Computed values

Calculations on Cu₅Al₃ (space group Cmmm, #65) with r²SCAN yield a C44 of 22.0 GPa, a C55 of 117 GPa and a C66 of 124 GPa. Calculations on Zr₂TiIn₃ (space group Cmmm, #65) with r²SCAN yield a C11 of 147 GPa, a C12 of 76.2 GPa, a C13 of 68.7 GPa, a C22 of 144 GPa, a C23 of 71.2 GPa and a C33 of 153 GPa. Calculations on YRu₂GeP (space group I4mm, #107) with r²SCAN yield a C11 of 300 GPa, a C12 of 122 GPa, a C13 of 95.5 GPa, a C33 of 242 GPa, a C44 of 83.4 GPa and a C66 of 129 GPa. With r²SCAN, we obtain for YCuZnIn (space group F-43m) a C11 of 128 GPa, a C12 of 64.1 GPa and a C44 of 49.9 GPa.